Calculated properties

With HSE06+D3(BJ), we obtain for ScSbSe3 (space group P21/m) (+2% uniaxial strain along [100]) an average volume per atom of 25.0 Å3/atom.
Calculations on triclinic MgIn2Se2Te2 (space group P1) with DFT (PBEsol) (remark: without LO-TO splitting) yield a highest-frequency Γ mode without LO–TO splitting of 279 cm^-1.
Calculations on tetragonal K2CrH5 (space group P4/mmm) with r2SCAN meta-GGA (remark: not the ground state) yield a magnetic moment per atom of 0.38 μ_B/atom.
Calculations on double perovskite Cs2NaScBr6 (space group Fm-3m) with TM yield an E_f of -2.02 eV per atom.
With optB88-vdW, we obtain for monoclinic Sn3S2I2 (space group C2/m) an average volume per atom of 34.8 Å3/atom.
Calculations on orthorhombic Ba2Cu3O5 (space group Cmmm) with DFT (PBEsol) yield an average volume per atom of 14.6 Å3/atom.
Calculations on triclinic PbAg2SiS3Se (space group P1) with PET-OMAD-S (machine-learned potential) yield an average volume per atom of 22.0 Å3/atom.
Calculations on monoclinic Ti2TaNbCu8 (space group C2/m) with HSE06 hybrid DFT yield an electronic DOS in a window of about ±0.4 eV centered on the Fermi energy of 0.335 states/eV per atom, a frequency of the highest optical mode at Γ in the computed cell of 295.2 cm^-1 and an energy relative to the composition-weighted average of TiNbCu4 and TiTaCu4 in their Immm forms of 0.315 meV per atom.
Calculations on orthorhombic TiWPtAl3 (space group Amm2) (-3% uniaxial strain along [010]) with r2SCAN meta-GGA yield a lattice parameter a of 4.238 Å, a lattice parameter b of 3.529 Å, a c lattice constant of 11.99 Å, a crystal density of 9.406 g/cm3, a mean nearest-neighbor separation of 2.616 Å and a minimum distance from W to its nearest neighbors of 2.600 Å.
With optB86b-vdW, we obtain for rhombohedral NaMnCl3 (space group R-3) (-3% biaxial strain in the (11-20) plane) a largest local magnetic moment (spin contribution) of 4.430 Bohr magnetons.
Calculations on SnZr2S2Se4 (space group C2) with optB88-vdW yield an average volume per atom of 26.0 Å3/atom.
Calculations on triclinic SbBr3 (space group P-1) (at 1 GPa) with r2SCAN+D3(BJ) yield a min. optical phonon freq. at Γ (imag. as negative) of 45.47 cm^-1.